DFT results

beta-Si3N4 [P63/m], C on Si's site next to Ge on Si's site, net spin 0 μB at charge 0 and 1 μB at charge -1, in a metastable form at charge 0 by DD-r²SCAN (remark: from an extrapolated curve; such values missed their lab check) → reorganization energy in charge state -1, from the optimized geometry of charge state 0 2.54 eV, mean number of phonons emitted (Huang–Rhys factor) on relaxing in charge state -1 from the charge 0 geometry 57
monoclinic hafnium dioxide, Nb_Hf–H_i pair, μ_tot(q = -1) = 1 μB, μ_tot(q = -2) = 2 μB, q = -1 in a metastable atomic configuration by DD-r²SCAN (remark: the pair isn't bound at some charges; such values missed their lab check) → reorganization energy in charge state -1, from the optimized geometry of charge state -2 1.02 eV, mean number of phonons emitted (Huang–Rhys factor) on relaxing in charge state -1 from the charge -2 geometry 18, energy of the effective phonon mode at charge -1, 1D configuration coordinate for the -1/-2 transition 50 meV, reorganization energy in charge state -2, from the optimized geometry of charge state -1 1.02 eV, mean number of phonons emitted (Huang–Rhys factor) on relaxing in charge state -2 from the charge -1 geometry 19, energy of the effective phonon mode at charge -2, 1D configuration coordinate for the -1/-2 transition 48 meV
wurtzite AlN [P63mc], S on N's site, net spin 0 μB at charge +1 and 1 μB at charge 0 by DD-r²SCAN (remark: from an extrapolated curve; such values missed their lab check) → reorganization energy in charge state 0, from the optimized geometry of charge state +1 1.28 eV, mean number of phonons emitted (Huang–Rhys factor) on relaxing in charge state 0 from the charge +1 geometry 21
diamond cubic elemental silicon, Zn_Si–Co_i pair, net magnetization 1 μB (q = 0), 2 μB (q = -1) by r2SCAN (remark: the spin is unsure; such values missed their lab check) → reorganization energy in charge state 0, from the optimized geometry of charge state -1 0.04 eV, mean number of phonons emitted (Huang–Rhys factor) on relaxing in charge state 0 from the charge -1 geometry 2.3, energy of the effective phonon mode at charge 0, 1D configuration coordinate for the 0/-1 transition 17 meV, reorganization energy in charge state -1, from the optimized geometry of charge state 0 0.06 eV, mean number of phonons emitted (Huang–Rhys factor) on relaxing in charge state -1 from the charge 0 geometry 3.1, energy of the effective phonon mode at charge -1, 1D configuration coordinate for the 0/-1 transition 21 meV
low quartz (silicon(IV) oxide), C_Si–Ge_Si pair, net magnetization 0 μB (q = 0), 1 μB (q = -1) by DD-r²SCAN (remark: one charge is never the lowest (negative U); from an extrapolated curve; such values missed their lab check) → reorganization energy in charge state -1, from the optimized geometry of charge state 0 3.00 eV
alpha-gallium mononitride, B_Ga–v_N pair, μ_tot(q = +2) = 1 μB, μ_tot(q = +1) = 0 μB, q = +1 in a metastable atomic configuration by DD-r²SCAN (remark: one charge is never the lowest (negative U); such values missed their lab check) → reorganization energy in charge state +2, from the optimized geometry of charge state +1 0.96 eV, mean number of phonons emitted (Huang–Rhys factor) on relaxing in charge state +2 from the charge +1 geometry 40, energy of the effective phonon mode at charge +2, 1D configuration coordinate for the +2/+1 transition 21 meV, reorganization energy in charge state +1, from the optimized geometry of charge state +2 1.05 eV, mean number of phonons emitted (Huang–Rhys factor) on relaxing in charge state +1 from the charge +2 geometry 38, energy of the effective phonon mode at charge +1, 1D configuration coordinate for the +2/+1 transition 25 meV
4H-carborundum, Y_Si, Si_k site, net magnetic moment 1 μB when the charge is 0 and 0 μB when it is -1 by r2SCAN (remark: such values missed their lab check) → reorganization energy in charge state 0, from the optimized geometry of charge state -1 0.26 eV, mean number of phonons emitted (Huang–Rhys factor) on relaxing in charge state 0 from the charge -1 geometry 6.4, energy of the effective phonon mode at charge 0, 1D configuration coordinate for the 0/-1 transition 31 meV, reorganization energy in charge state -1, from the optimized geometry of charge state 0 0.40 eV, mean number of phonons emitted (Huang–Rhys factor) on relaxing in charge state -1 from the charge 0 geometry 9.9, energy of the effective phonon mode at charge -1, 1D configuration coordinate for the 0/-1 transition 34 meV
baddeleyite (zirconium oxide), Ni_Zr, net magnetization 2 μB (q = -2), 1 μB (q = -3) by r2SCAN (remark: one charge would lose its carrier to a band; such values missed their lab check) → reorganization energy in charge state -2, from the optimized geometry of charge state -3 1.51 eV